DFT results

Task: estimate the HSE06 on r²SCAN geometries result for an O atom (bonded to 2 In, 1 Ga and 1 Zn; 3.47 Å from the defect) at an O vacancy (charge +2; the missing O was bonded to 1 In and 3 Zn; nearest metals Zn at 2.0 Å, Zn at 2.1 Å, In at 2.3 Å, Zn at 2.6 Å and In at 3.2 Å) in am-InGaZnO4 (remark: such values missed their lab check; a learned potential made the glass).
Answer: quadrupole coupling C_Q of ¹⁷O -1.55 MHz